Formula & System & Functional & Remark & Net s spin on the atom (in its PAW sphere) [electrons] & Net p spin on the atom (in its PAW sphere) [electrons] & Net d spin on the atom (in its PAW sphere) [electrons] \\
\hline
a-InGaZnO4 at a low density of 5.24 g/cm³ & In atom (neighbours O at 2.07, 2.10, 2.14 and 2.14 Å; nearest metal In at 3.15 Å; 4.55 Å from the defect) at an O vacancy (charge +1; the missing O was bonded to 2 Ga and 1 Zn; nearest metals Zn at 1.8 Å, Ga at 1.8 Å, Ga at 2.8 Å, Ga at 3.7 Å and In at 3.9 Å) & LAK on r2SCAN geometries & a learned potential made the glass; this form is never the stable one in HSE06 & 0.004 & 0.002 & 0.000 \\